Formula & Space group & Theory & Remark & Energy relative to the P21/m order [meV/atom] \\
\hline
ordered MoS₀.₅Se₁.₅ & Cm & LDA & doubtful: it includes the strain energy of another functional's geometry & 3.672 \\
ZrSeTe & P3m1 & TM & doubtful: it includes the strain energy of another functional's geometry & -9.741 \\
SnCdSTe & Pm & r2SCAN & doubtful: it includes the strain energy of another functional's geometry & 4.591 \\